Simulation summary

With r2SCAN+rVV10 with HSE06 band edges, we obtain for a Eu-for-Bi substitution in kawazulite (Bi2Te2Se) (remark: further charges may be stable) a transition level ε(0/−) measured from the VBM of 0.29 eV and a transition level ε(0/−) measured down from the CBM of 0.42 eV.
Calculations on the (0001) surface of BaZr4(PO4)6 (R-3) (ending in Zr over 3 O) with DFT (r2SCAN) yield a displacement of surface zirconium atoms away from the middle of the slab of -1.65 Å.
Calculations on the (110) surface of Mg4P6ON12 (I-43m) (ending in half a plane of P over 2 N, from the bulk band edges) with DFT (r2SCAN) yield an electron affinity χ of 2.39 eV.
Calculations on a (10-3) slab of C14H10Li2O6 (P21/c, #14) (terminated by H (out of C2H2O) over H (out of C2H2), C (out of C2H2O4), a half layer of C2H2, C, O (out of C2H2O), LiC, C2H2 (out of C2H2O), C4H4O4 (out of C6H6O4), C, C2HO (out of C2H2O) and LiC, from the bulk band edges) with r2SCAN+rVV10 yield an electron affinity χ of 3.92 eV.
Calculations on a (001) slab of Ba4Fe3Se10 (P21/c, #14) (terminated by Se over Ba, from the bulk band edges) with r2SCAN+rVV10 yield an electron affinity χ of 3.06 eV.
With DFT (r2SCAN), we obtain for a (010) slab of SrMg4Ga (Cmcm, #63) (terminated by a half layer of Mg over Mg) a work function Φ of 3.53 eV.
Calculations on an Y-for-Sr substitution in SrAlF5 (P21/c, #14) (Wyckoff position 4e (0.26, 0.72, 0.54), at the chemical potential limit most favorable to the defect) with r2SCAN with HSE06 band edges yield a formation energy (charge +1, Fermi level at VBM) of -6.05 eV, a formation energy (charge 0, Fermi level at VBM) of 2.73 eV and a formation energy (charge -1, Fermi level at VBM) of 12.42 eV.
With r2SCAN with HSE06 band edges, we obtain for a Mg-for-La substitution in Li5La5Si4N12 (P-4b2, #117) (Wyckoff position 2d (0, 0.5, 0.5)) (remark: further charges may be stable) a transition level ε(0/−) measured from the VBM of 0.89 eV and a transition level ε(0/−) measured down from the CBM of 2.65 eV.
With r2SCAN+rVV10 with HSE06 band edges, we obtain for a K-on-Bi antisite in β-KBiS2 (remark: further charges may be stable) a transition level ε(−/2−) measured from the VBM of 0.23 eV and a transition level ε(−/2−) measured down from the CBM of 1.91 eV.
Calculations on Ga-vacancy-assisted migration of Ga-site In in β-Ga2O3 (3- charge state) with hybrid DFT (HSE06) (remark: The r2SCAN search in the smaller supercell gave a path whose top lies 0.4 eV above this path's highest saddle in that same cell; this method missed its lab check) yield an E_m along [0 1 0] of 1.89 eV.
With hybrid DFT (HSE06), we obtain for Te vacancy in KLaTe2 (R-3m) (remark: further charges may be stable) a transition level ε(2+/+) measured from the VBM of 1.54 eV and a transition level ε(2+/+) measured down from the CBM of 0.66 eV.
Calculations on a (10-11) slab of Nb2V3Cr (R-3m, #166) (terminated by V2Cr over Nb and, on the other side, terminated by Nb over V) with DFT (r2SCAN) yield an average surface formation energy of 3.03 J/m^2 and an average isotropic surface stress (positive = tensile) of 2.7 N/m.